Within HSE06-D3(BJ)//r2SCAN+rVV10 with a ωB97M-V cluster correction, the etch step (*O)SiF3 + HF(g) → *OH + SiF4(g) (HF breaking the last Si-O back bond; once the site has reacted with 2 HF) on α-cristobalite SiO2(101) with 4.9 NH2 per nm² (1.63 nm² cell) (remark: not checked against measurements; the surface is metastable, as it has a lower form) is found to have an adsorption energy before reaction (negative if bound) of -0.75 eV, a reaction energy (from the separated reactants to the separated products) of 0.22 eV and a reaction energy (from the separated reactants to the adsorbed products, before desorption) of -0.26 eV.
Within r2SCAN on HSE06 geometries, a $\mathrm{Ca_{Hf}}$-$\mathrm{W_{Hf}}$ pair in baddeleyite-type hafnia (charge -2, spin 1, about C1 symmetry, nucleus: Hf with 7 O at 2.06 to 2.25 Å, 3.41 Å from the atom with the most spin) (remark: hardly checked against measurements for such a metal; the isotropic part lacks core polarization) is found to have an isotropic ¹⁷⁷Hf hyperfine coupling a of 7.24 MHz and an axial ¹⁷⁷Hf hyperfine coupling b (A∥ = a + 2b) of -0.22 MHz.